Simulation summary

[ωB97X-D3(BJ)] reactant-side complex (gas-phase oxidative addition, Pt(CH3)2(CO) + N2H4 → Pt(CH3)2(NH2)2(CO)), singlet: length of the nitrogen–nitrogen bond that breaks during the reaction = 1.43 Å, Mayer BO for the N-N bond that undergoes cleavage = 1.05, Pt–N bond length (shorter bond formed by the reaction) = 2.19 Å, Pt–N bond order (Mayer) for the shorter of the bonds formed in the reaction = 0.39, internuclear distance R(Pt–N) for the longer bond formed on going from reactants to products = 3.07 Å, Pt-N Mayer index, longer of the reaction's new bonds = 0.00